Simulation summary

B4BiGa3O12 [R32, rhombohedral] by r2SCAN shifted to the HSE06 gap → direct absorption onset at α = 1 μm⁻¹ 5.60 eV, calculated absorption onset relative to the band gap 0.16 eV, direct absorption onset at α = 10 μm⁻¹ 5.64 eV, α_dir(589 nm) 0.00 per μm, η_max of an ideal 0.5 μm thick solar cell (direct transitions only) 0.0 %
LaFe4Cm3O12 [Pm, monoclinic] by r2SCAN+U shifted to the HSE06 gap → direct absorption onset at α = 1 μm⁻¹ 3.67 eV, calculated absorption onset relative to the band gap 0.03 eV, direct absorption onset at α = 10 μm⁻¹ 3.84 eV, α_dir(589 nm) 0.00 per μm, η_max of an ideal 0.5 μm thick solar cell (direct transitions only) 0.7 %
CaAl2Sb2O7 [R32] by r2SCAN shifted to the HSE06 gap → direct absorption onset at α = 1 μm⁻¹ 4.65 eV, calculated absorption onset relative to the band gap 0.34 eV, direct absorption onset at α = 10 μm⁻¹ 4.66 eV, α_dir(589 nm) 0.00 per μm, η_max of an ideal 0.5 μm thick solar cell (direct transitions only) 0.0 %
BaH4O6 [P1, triclinic] by r2SCAN shifted to the HSE06 gap → direct absorption onset at α = 1 μm⁻¹ 5.40 eV, calculated absorption onset relative to the band gap 0.24 eV, direct absorption onset at α = 10 μm⁻¹ 7.74 eV, α_dir(589 nm) 0.00 per μm, η_max of an ideal 0.5 μm thick solar cell (direct transitions only) 0.0 %
O8PmRbSe2 [P-3, trigonal] by r2SCAN shifted to the HSE06 gap (remark: 4f levels left out) → direct absorption onset at α = 1 μm⁻¹ 6.57 eV, calculated absorption onset relative to the band gap 0.45 eV, direct absorption onset at α = 10 μm⁻¹ 7.21 eV, α_dir(589 nm) 0.00 per μm, η_max of an ideal 0.5 μm thick solar cell (direct transitions only) 0.0 %
BCBF [Cm, monoclinic] by r2SCAN shifted to the HSE06 gap → direct absorption onset at α = 1 μm⁻¹ 6.58 eV, calculated absorption onset relative to the band gap 0.94 eV, direct absorption onset at α = 10 μm⁻¹ 7.61 eV, α_dir(589 nm) 0.00 per μm, η_max of an ideal 0.5 μm thick solar cell (direct transitions only) 0.0 %
CsCeS2 [P63/mmc] by r2SCAN+rVV10 shifted to the HSE06 gap → direct absorption onset at α = 1 μm⁻¹ 2.91 eV, calculated absorption onset relative to the band gap 0.05 eV, direct absorption onset at α = 10 μm⁻¹ 5.33 eV, α_dir(589 nm) 0.00 per μm, η_max of an ideal 0.5 μm thick solar cell (direct transitions only) 4.9 %
Cl4Cs2F2Tc [C2/m, monoclinic] by r2SCAN+rVV10 shifted to the HSE06 gap → direct absorption onset at α = 1 μm⁻¹ 3.41 eV, calculated absorption onset relative to the band gap 0.09 eV, direct absorption onset at α = 10 μm⁻¹ 3.71 eV, α_dir(589 nm) 0.00 per μm, η_max of an ideal 0.5 μm thick solar cell (direct transitions only) 0.9 %
AcO12Sb5 [R-3m, rhombohedral] by r2SCAN shifted to the HSE06 gap → direct absorption onset at α = 1 μm⁻¹ 4.92 eV, calculated absorption onset relative to the band gap 0.24 eV, direct absorption onset at α = 10 μm⁻¹ 4.95 eV, α_dir(589 nm) 0.00 per μm, η_max of an ideal 0.5 μm thick solar cell (direct transitions only) 0.0 %
C16H13NO4 [P-1, triclinic] by r2SCAN+rVV10 shifted to the HSE06 gap → direct absorption onset at α = 1 μm⁻¹ 2.87 eV, calculated absorption onset relative to the band gap 0.07 eV, direct absorption onset at α = 10 μm⁻¹ 3.07 eV, α_dir(589 nm) 0.00 per μm, η_max of an ideal 0.5 μm thick solar cell (direct transitions only) 5.2 %
C10H8Cl2N2OPb [C2, monoclinic] by r2SCAN+rVV10 shifted to the HSE06 gap → direct absorption onset at α = 1 μm⁻¹ 3.13 eV, calculated absorption onset relative to the band gap 0.07 eV, direct absorption onset at α = 10 μm⁻¹ 3.13 eV, α_dir(589 nm) 0.00 per μm, η_max of an ideal 0.5 μm thick solar cell (direct transitions only) 2.7 %
C20H26N10O14 [P-1] by r2SCAN+rVV10 shifted to the HSE06 gap → direct absorption onset at α = 1 μm⁻¹ 2.97 eV, calculated absorption onset relative to the band gap 0.02 eV, direct absorption onset at α = 10 μm⁻¹ 3.03 eV, α_dir(589 nm) 0.00 per μm, η_max of an ideal 0.5 μm thick solar cell (direct transitions only) 5.0 %
Ba2GdO6Sb [R-3, rhombohedral] by r2SCAN shifted to the HSE06 gap → direct absorption onset at α = 1 μm⁻¹ 5.88 eV, calculated absorption onset relative to the band gap 0.22 eV, direct absorption onset at α = 10 μm⁻¹ 6.41 eV, α_dir(589 nm) 0.00 per μm, η_max of an ideal 0.5 μm thick solar cell (direct transitions only) 0.0 %
FeGeO8Pa2 [Cmmm, orthorhombic] by r2SCAN+U shifted to the HSE06 gap → direct absorption onset at α = 1 μm⁻¹ 3.34 eV, calculated absorption onset relative to the band gap 0.13 eV, direct absorption onset at α = 10 μm⁻¹ 4.60 eV, α_dir(589 nm) 0.00 per μm, η_max of an ideal 0.5 μm thick solar cell (direct transitions only) 1.5 %
O5TeTh [C2/c, monoclinic] by r2SCAN shifted to the HSE06 gap → direct absorption onset at α = 1 μm⁻¹ 4.82 eV, calculated absorption onset relative to the band gap 0.96 eV, direct absorption onset at α = 10 μm⁻¹ 5.30 eV, α_dir(589 nm) 0.00 per μm, η_max of an ideal 0.5 μm thick solar cell (direct transitions only) 0.0 %
C2HCl5 [P2_1/c, monoclinic] by r2SCAN+rVV10 shifted to the HSE06 gap → direct absorption onset at α = 1 μm⁻¹ 6.43 eV, calculated absorption onset relative to the band gap 0.25 eV, direct absorption onset at α = 10 μm⁻¹ 6.64 eV, α_dir(589 nm) 0.00 per μm, η_max of an ideal 0.5 μm thick solar cell (direct transitions only) 0.0 %
CaNb2O9Sr3 [P2_1/c, monoclinic] by r2SCAN shifted to the HSE06 gap → direct absorption onset at α = 1 μm⁻¹ 4.88 eV, calculated absorption onset relative to the band gap 0.15 eV, direct absorption onset at α = 10 μm⁻¹ 5.12 eV, α_dir(589 nm) 0.00 per μm, η_max of an ideal 0.5 μm thick solar cell (direct transitions only) 0.0 %
ordered Ba0.5Sr0.5S [R-3m, rhombohedral] by r2SCAN+rVV10 shifted to the HSE06 gap → direct absorption onset at α = 1 μm⁻¹ 3.52 eV, calculated absorption onset relative to the band gap 0.32 eV, direct absorption onset at α = 10 μm⁻¹ 3.72 eV, α_dir(589 nm) 0.00 per μm, η_max of an ideal 0.5 μm thick solar cell (direct transitions only) 1.1 %
C20H12Ag2O4 [C2/c, monoclinic] by r2SCAN+rVV10 shifted to the HSE06 gap → direct absorption onset at α = 1 μm⁻¹ 3.75 eV, calculated absorption onset relative to the band gap 0.03 eV, direct absorption onset at α = 10 μm⁻¹ 4.22 eV, α_dir(589 nm) 0.00 per μm, η_max of an ideal 0.5 μm thick solar cell (direct transitions only) 0.4 %
GdO24Y15 [C2, monoclinic] by r2SCAN shifted to the HSE06 gap → direct absorption onset at α = 1 μm⁻¹ 5.71 eV, calculated absorption onset relative to the band gap 0.12 eV, direct absorption onset at α = 10 μm⁻¹ 6.45 eV, α_dir(589 nm) 0.00 per μm, η_max of an ideal 0.5 μm thick solar cell (direct transitions only) 0.0 %
C2Co3O10Se2 [C2/m, monoclinic] by r2SCAN+U shifted to the HSE06 gap → direct absorption onset at α = 1 μm⁻¹ 3.95 eV, calculated absorption onset relative to the band gap 0.31 eV, direct absorption onset at α = 10 μm⁻¹ 5.33 eV, α_dir(589 nm) 0.00 per μm, η_max of an ideal 0.5 μm thick solar cell (direct transitions only) 0.2 %
Rb3Li2NpCl9 [P-3m1] by r2SCAN+rVV10 shifted to the HSE06 gap → direct absorption onset at α = 1 μm⁻¹ 3.27 eV, calculated absorption onset relative to the band gap 0.23 eV, direct absorption onset at α = 10 μm⁻¹ 5.50 eV, α_dir(589 nm) 0.00 per μm, η_max of an ideal 0.5 μm thick solar cell (direct transitions only) 1.2 %
C12H28Br12Cu6N4Pb [R-3, rhombohedral] by r2SCAN shifted to the HSE06 gap + SOC → direct absorption onset at α = 1 μm⁻¹ 3.49 eV, calculated absorption onset relative to the band gap 0.04 eV, direct absorption onset at α = 10 μm⁻¹ 3.58 eV, α_dir(589 nm) 0.00 per μm, η_max of an ideal 0.5 μm thick solar cell (direct transitions only) 1.3 %
C20H24Cl2N8Ru [I4] by r2SCAN+rVV10 shifted to the HSE06 gap → direct absorption onset at α = 1 μm⁻¹ 2.82 eV, calculated absorption onset relative to the band gap 0.00 eV, direct absorption onset at α = 10 μm⁻¹ 2.85 eV, α_dir(589 nm) 0.00 per μm, η_max of an ideal 0.5 μm thick solar cell (direct transitions only) 6.8 %